DFT results

[r²SCAN] Ti3Ge (space group Cmcm), (010) surface: surface energy = 1.76 J/m2
[HSE06] Lu2Pt2O7 (space group Fd-3m, No. 227): theoretical band gap = 3.36 eV
[r²SCAN] Lu4Zr3O12 (space group P-1, No. 2): lattice thermal conductivity in its best direction at 300 K by the Boltzmann equation in r2SCAN = 5.61 W/(m K)
[r²SCAN] SnTa2O6 (space group Pc): formation energy = -2.63 eV/atom
[r²SCAN] Cs2PbGe (space group I-4c2, No. 120): density = 5.11 g/cm³, energy above competing phases = 22 meV/atom, cohesive energy = 2.36 eV/atom
[r²SCAN] NaAuO2 (space group C2/m, No. 12), (10-1)-oriented surface: surface energy = 0.31 J/m2
[G0W0 with spin-orbit coupling] Sn3Ta4O13 (space group R3m, No. 160): theoretical band gap = 4.01 eV
[PBEsol] Ta6Nb2O13F11 (space group C2/m, No. 12): bulk modulus = 154 GPa